crystal, symmetry, case, method, remark, result
layer of adsorbed N(CH3)3 on the Al/Cu-terminated (101) facet of θ-CuAl2, -, 1.41 nm² cell, RPBE//rev-vdW-DF2, not checked against measurements, mean adsorption energy per adsorbate (negative if bound) (0.7 per nm²) -0.23 eV; mean adsorption energy per adsorbate (negative if bound) (1.4 per nm²) -0.09 eV; mean adsorption energy per adsorbate (negative if bound) (2.1 per nm²) 0.03 eV; mean adsorption energy per adsorbate (negative if bound) (2.8 per nm²) 0.12 eV
clean Al(111), -, "ordered monolayer of the alkyne C6H10 (R-C≡CH → RCC* + ½ H2, R = butyl), 4.15 molecules per nm², 2 per cell", optB88-vdW on rev-vdW-DF2 geometries, this kind of calculation missed its lab check; such changes were mostly too negative; noisy by about 0.05 eV; a thicker slab binds a little more weakly, change in work function on coating -1.11 eV
reaction Ru(C6H6)(chd)* → Ru(cyclo[CCHCHCHCHCH])(chd)* + H* on Ru(10-15) precovered with 1.2 chd per nm², -, "1.69 nm² cell, chd: 1,3-cyclohexadiene", r2SCAN+rVV10//rev-vdW-DF2, the same calculation in rev-vdW-DF2 missed its lab check on clean surfaces' barriers, "energy of the transition state relative to the gas-phase reactant -3.05 eV; energy of the transition state less that on the clean surface, both relative to the gas 1.39 eV"
amorphous oxide of In and Ga in the atomic ratio 1:1, -, "In atom (bonded to 6 O at 2.09 to 2.51 Å), defect-free, quenched sample 8", r2SCAN meta-GGA, "such values missed their lab check, which had only other elements; a learned potential made the glass; the sign means little, as η is near 1", quadrupole coupling C_Q of ¹¹⁵In 189 MHz; field-gradient asymmetry η 0.93
SiH2I2* dissociation into SiHI2* and H* on the Si-terminated (112) surface of tetragonal MoSi2 with 6.5 preadsorbed Br atoms per nm², -, 1.24 nm² cell, harmonic transition-state theory on RPBE//rev-vdW-DF2, "the surface itself rearranges; the layer has a lower arrangement that the search missed; the layer rearranges into a higher form than its reference, and a lower one may exist; the reactant is unbound in this method, so this means little", log10 of the forward rate constant in s⁻¹ (200 °C) -13.3; log10 of the forward rate constant in s⁻¹ (300 °C) -8.7; log10 of the forward rate constant in s⁻¹ (400 °C) -5.5
(101) surface of α-cristobalite SiO2 with 4.9 Q³ silanols/nm², -, "band of the wag of CH2 bonded to C and N (the higher in wavenumber of 2 such; one mode per cell) at the reacting site after the step O-H* + SiMe3(NEt2) → O-SiMe2(NEt2)* + CH4, 1.6 nm² cell", r2SCAN+rVV10, not checked against measurements; the product may have lower forms, "infrared intensity (per cell, field normal to the surface) 0.9 km/mol"
In2O3 (amorphous), -, "O atom (bonded to 3 In at 2.07 to 2.20 Å), defect-free, quenched sample 7", r2SCAN meta-GGA, such values missed their lab check; a learned potential made the glass, quadrupole coupling C_Q of ¹⁷O 3.74 MHz; field-gradient asymmetry η 0.87
monoclinic HfO2, P2_1/c, "N_i–Ti_Hf, charge 0, spin 1/2, about C1 symmetry, nucleus: Ti with 7 O at 1.94 to 2.54 Å and 1 N at 2.04 Å, part of the defect, 2.04 Å from the atom with the most spin", HSE06 hybrid DFT, this charge is never the stable one, net spin on the atom (in its Voronoi cell) -0.044 electrons; net s spin on the atom (in its PAW sphere) -0.001 electrons; net p spin on the atom (in its PAW sphere) -0.002 electrons; net d spin on the atom (in its PAW sphere) -0.045 electrons
amorphous 1:4:1 indium-gallium-zinc oxide, -, "O atom (bonded to 2 Ga and 1 Zn; to 1 In, 2 Ga and 1 Zn without the defect; 2.42 Å from the defect) at interstitial H (charge +1; as a hydroxyl; nearest metals Zn at 2.5 Å, Ga at 2.6 Å, In at 2.6 Å, Ga at 2.8 Å and Ga at 2.8 Å)", HSE06 on r2SCAN geometries, such values missed their lab check; a learned potential made the glass; includes a lasting rearrangement of the glass, quadrupole coupling C_Q of ¹⁷O 3.26 MHz
gas-phase ion-pair formation e⁻ + BMe2(dmp) → BMe(dmp)⁺ + CH3⁻ + e⁻, -, dmp: 3-dimethylaminopropyl, CCSD(T)//ωB97X-D3(BJ), not checked against measurements, thermochemical threshold energy at 0 K 8.15 eV
formation of Pt(C2H5)(CH3)2I(CO) from Pt(CH3)2(CO) and CH3CH2I by gas-phase oxidative addition, -, -, ωB97X-D3(BJ), the path may end in a higher isomer of the product, Hirshfeld charge on the Pt in the product 0.43 e
InAl3P4, P-43m, "interstitial Fe, an ordered alloy, in the growth that favours it most, with chemical potentials relative to the elements of -0.14 eV for Fe", r2SCAN with HSE06 band edges, a lower state may be missing; an unsure finite-size correction; not checked against measurements, formation energy with Fermi level at valence band top (charge +3) 0.01 eV
the reaction SiH3CH3* → CH3* + SiH3* on Ni/Si-terminated NiSi(111) precovered with 1.9 (Cp) per nm², -, 1.54 nm² cell, optB88-vdW//rev-vdW-DF2, "the same calculation in rev-vdW-DF2 missed its lab check on clean surfaces' barriers; an adsorbed state may be short-lived; only an estimate, as no saddle converged", activation barrier from the adsorbed reactant 1.12 eV
BN, F-43m, "O on N's site next to a vacancy of B, charge +1, spin 3/2, about C3v symmetry, nucleus: N with 4 B at 1.57 Å, 2.41 Å from the atom with the most spin, mean of 3 alike", r2SCAN on HSE06 geometries, a state with opposed spins is lower; not HSE06's ground state; in a test radical the isotropic part was over 25% off the all-electron value, isotropic ¹⁴N hyperfine coupling a 3.21 MHz; axial ¹⁴N hyperfine coupling b (A∥ = a + 2b) 1.32 MHz
hexagonal La2O3, P-3m1, "Zn_La, charge +1, spin 1, about Cs symmetry, nucleus: La with 7 O at 2.34 to 2.77 Å, 2.76 Å from the atom with the most spin", r2SCAN on HSE06 geometries, "a lower, rearranged state exists", net spin on the atom (in its Voronoi cell) -0.011 electrons
bare InP(110), -, "C atom (bonded to H, O and 2 C) of intact adsorbed iPrOH, coverage 0.68 per nm²", PBEsol ΔSCF on r2SCAN+rVV10 geometries, "its lab check passed, but had no case like this", "core-level C 1s binding energy (from the vacuum level of the adsorbate-free surface, calibrated to one measured line) 291.79 eV"
amorphous oxide of Ga and Zn in the atomic ratio 1:5, -, "Ga atom (bonded to 4 O; 3.65 Å from the defect) at interstitial H (charge -1; as H on metal; nearest metals Zn at 1.6 Å, Zn at 1.8 Å, Zn at 3.1 Å, Zn at 3.2 Å and Ga at 3.3 Å)", LAK on r2SCAN geometries, such values missed their lab check; a learned potential made the glass; usually not the lowest form at this charge, quadrupole coupling C_Q of ⁷¹Ga 11.3 MHz
TiN, Fm-3m, "carbon trapped by the titanium vacancy, C next to 1 N, host N displaced off the lattice sites, including the vacancy's formation, C taken from diamond, removed Ti referred to the pure element", r2SCAN meta-GGA, not checked against measurements, solution energy (without zero-point energy) 7.47 eV
β-Si3N4(10-10) with 4.5 NH2 and 4.5 NH per nm², -, "C atom (bonded to 3 H and Al; C-Al 1.98 Å) of intact adsorbed AlMe3, coverage 0.76 per nm²", r2SCAN+rVV10, -, bond length C-H 1.10 Å; height above the adsorbate-free surface's top heavy atom 3.0 Å
amorphous oxide of Ga and Zn in the atomic ratio 1:2, -, "O atom (bonded to 2 Ga and 1 Zn; 2.88 Å from the defect) at an O vacancy (charge +2; the missing O was bonded to 2 Ga and 2 Zn; nearest metals Zn at 2.1 Å, Ga at 2.5 Å, Ga at 2.6 Å, Ga at 2.6 Å and Zn at 2.7 Å)", LAK on r2SCAN geometries, such values missed their lab check; a learned potential made the glass, quadrupole coupling C_Q of ¹⁷O 4.15 MHz
Cu, Fm-3m, "ordered alloy formed by replacing 1 out of every 16 Cu atoms with Ni, neutral Cu15Ni cell of symmetry Im-3m, in tension along [110], other stresses relaxed", r2SCAN meta-GGA, -, strain energy (at 10% tensile strain) 29.2 meV/atom
monoclinic ZrO2, -, "Fe_Zr, charge -1, 5 unpaired electrons, no free-carrier scattering, 1e20 defects/cm³, averaged over directions", r2SCAN + T-matrix and Boltzmann transport, this method missed its lab check on dopants that give free carriers; leaves out scattering by the defect's spin or reorientation; the host's anharmonic force constants fit less well than usual, lattice thermal conductivity at 300 K (with only the defect's mass change) 10.6 W/(m K)
NbC, Fm-3m, "vacancy-assisted Pd migration, on Nb's site, paired with a vacancy of Nb", RPBE on r2SCAN geometries, the same calculation in r2SCAN missed its lab check; the ideal crystal is unstable in this method, activation energy of diffusion at a fixed vacancy concentration 3.61 eV
gaseous VCl3(OtBu), -, name: (tert-butoxo)trichlorovanadium, G0W0@ωB97X-D3(BJ)//ωB97X-D3(BJ), not checked against measurements, "binding energy of occupied level 1 (counted from the highest, with levels of like energy grouped) 9.2 eV; binding energy of occupied level 2 (counted from the highest, with levels of like energy grouped) 11.1 eV; binding energy of occupied level 3 (counted from the highest, with levels of like energy grouped) 11.2 eV; binding energy of occupied level 4 (counted from the highest, with levels of like energy grouped) 11.4 eV; binding energy of occupied level 5 (counted from the highest, with levels of like energy grouped) 12.1 eV; binding energy of occupied level 6 (counted from the highest, with levels of like energy grouped) 12.2 eV"